1. amorphous InGaZnO4, O atom (bonded to 1 In, 1 Ga and 2 Zn at 1.77 to 2.38 Å), defect-free, quenched sample 8: r²SCAN with semicore states (remark: such values missed their lab check; a learned potential made the glass) quadrupole coupling C_Q of ¹⁷O -3.31 MHz